DFT results

At the HSE06 level, C on O's site with added H near the interface of amorphous Al2O3 on amorphous InGaZnO4 (1.2 Å into the amorphous InGaZnO4 from interface 1) (remark: one site in one model; includes a wider rearrangement of the stack; an unsure charge correction; its depth differs with its charge; the passivant doesn't stay bonded at the defect; not checked against measurements) shows a passivation reaction energy (negative if exothermic) exchanging atoms with H2 molecules (Fermi level at mid-gap of amorphous InGaZnO4) of -1.41 eV.